Task: estimate the r2SCAN with spin–orbit coupling result for Co1 Si1 Ti1 in P-62m.
Answer: MCA constant -0.11 MJ/m³ and MAE -0.039 meV per magnetic atom

Task: estimate the r2SCAN with spin–orbit coupling result for Cs1 F6 Na1 Tc1 in P-31c.
Answer: MCA constant 0.18 MJ/m³ and MAE 0.20 meV per magnetic atom

Q: What does r2SCAN with spin–orbit coupling give for Fe2 K1 Rb1 S4 in C2?
A: The MCA constant is 0.037 MJ/m³ and the MAE is 0.023 meV per magnetic atom.

Task: estimate the r2SCAN with spin–orbit coupling result for Fe1 V11 in Immm.
Answer: MCA constant 0.012 MJ/m³ and MAE 0.0024 meV per magnetic atom

Task: estimate the r2SCAN with spin–orbit coupling result for Br9 Hg1 Mn2 Rb3 in P-3m1.
Answer: MCA constant -0.014 MJ/m³ and MAE -0.021 meV per magnetic atom

Q: What does r2SCAN with spin–orbit coupling give for B2 Fe1 Ta2 in P4/mbm?
A: The MCA constant is -3.91 MJ/m³ and the MAE is -1.4 meV per magnetic atom.

Task: estimate the r2SCAN with spin–orbit coupling result for Fe1 Pd3 Sc4 in P4/mmm.
Answer: MCA constant -0.082 MJ/m³ and MAE -0.071 meV per magnetic atom

Task: estimate the r2SCAN with spin–orbit coupling result for Al1 C2 Cr3 in P6<sub>3</sub>/mmc.
Answer: MCA constant -0.24 MJ/m³ and MAE -0.032 meV per magnetic atom

Task: estimate the r2SCAN with spin–orbit coupling result for KMnCl<sub>3</sub>·2H<sub>2</sub>O in P-1.
Answer: MCA constant 0.064 MJ/m³, MAE 0.070 meV per magnetic atom, anisotropy field 0.48 T, magnetic hardness parameter κ 0.85 and theoretical maximum energy product 22 kJ/m³

Task: estimate the r2SCAN with spin–orbit coupling result for FeRh2 in Cmmm.
Answer: MCA constant 0.067 MJ/m³ and MAE 0.017 meV per magnetic atom

Q: What does r2SCAN with spin–orbit coupling give for Fe4 Ga8 La1 in I4/mmm?
A: The MCA constant is 0.50 MJ/m³ and the MAE is 0.16 meV per magnetic atom.

Task: estimate the r2SCAN with spin–orbit coupling result for Co4 Mo1 Ta1 in P-3m1.
Answer: MCA constant -3.12 MJ/m³ and MAE -0.37 meV per magnetic atom

Q: What does r2SCAN with spin–orbit coupling give for In1 La1 Mn1 Te3 in Cmcm?
A: The MCA constant is 0.0081 MJ/m³ and the MAE is 0.010 meV per magnetic atom.

Q: What does r2SCAN with spin–orbit coupling give for Co1 Si1 Y1 in Pnma?
A: The MCA constant is 0.22 MJ/m³ and the MAE is 0.069 meV per magnetic atom.

Task: estimate the r2SCAN with spin–orbit coupling result for Au1 Cu1 Mn1 Pd1 in I-4m2.
Answer: MCA constant 0.43 MJ/m³ and MAE 0.16 meV per magnetic atom

Q: What does r2SCAN with spin–orbit coupling give for Fe2 Ni1 Pt8 in C2/m?
A: The MCA constant is 0.77 MJ/m³, the MAE is 0.25 meV per magnetic atom, the anisotropy field is 2.6 T, the magnetic hardness parameter κ is 1.30 and the theoretical maximum energy product is 113 kJ/m³.